Calculated properties

Mg2LiP2 in I4/mmm by rev-vdW-DF2 -> formation energy -0.4 eV/atom